First-principles data

Q: What does DFT (LDA) give for an Au$_{\mathrm{Si}}$ center (6-fold site) in benitoite-type BaSi$_4$O$_9$ (1/8 substitution)?
A: The total spin magnetic moment of the cell is 1 Bohr magnetons and the largest on-site spin moment is 0.407 Bohr magnetons.

Q: What does hybrid DFT (HSE06) give for vanadium replacing molybdenum in Ba2 Co1 Mo1 O6 (Fm-3m, cubic) (1/4 substitution)?
A: The total spin magnetic moment of the cell is 12.99 Bohr magnetons and the largest on-site spin moment is 3.107 Bohr magnetons.

Q: What does DFT (PBEsol) give for a V$_{\mathrm{Zn}}^{0}$ center (site 4 of 5) in Cd1 S6 Zn5 (Cm, monoclinic) (simulation box of 24 atoms) (remark: doubtful: the moment doesn't fit the electron count, so bands are partly filled on this k-mesh)?
A: The total spin magnetic moment of the cell is 0.873 Bohr magnetons and the largest on-site spin moment is 0.139 Bohr magnetons.

Task: estimate the optB86b-vdW result for a V$_{\mathrm{Ta}}^{0}$ center in La1 N2 O1 Ta1 (Pmc2$_1$, orthorhombic) (simulation box of 40 atoms).
Answer: total spin magnetic moment of the cell 4.955 Bohr magnetons and largest on-site spin moment 0.646 Bohr magnetons

Q: What does r2SCAN+D3(BJ)-ATM give for a Ru$_{\mathrm{Ta}}$ center (site 2 of 2) in orthorhombic Ta$_3$N$_5$ (1/18 substitution)?
A: The total spin magnetic moment of the cell is 3 Bohr magnetons and the largest on-site spin moment is 1.570 Bohr magnetons.

Q: What does DFT (PBEsol) give for Al substituting for Sn in WSnO4 (P213) (1 in 4)?
A: The total spin magnetic moment of the cell is 0.999 Bohr magnetons and the largest on-site spin moment is 0.208 Bohr magnetons.

Task: estimate the DFT (r2SCAN) result for an As$_{\mathrm{Se}}$ center (site 2 of 3) in Cs2 La2 S1 Se3 (P3m1, trigonal) (As doping level: 16.7%).
Answer: total spin magnetic moment of the cell 1 Bohr magnetons

Task: estimate the DFT (LDA) result for rhodium replacing copper (site 1 of 2) in kesterite copper zinc germanium sulfide (substitution level 1/10).
Answer: total spin magnetic moment of the cell 2 Bohr magnetons and largest on-site spin moment 1.062 Bohr magnetons